Simulation summary

Formula; Symmetry; Case; Theory; Calculated bandgap energy [eV]
AuLaCaSSe2; Cmcm; at 2 GPa; M08-SO; 4.01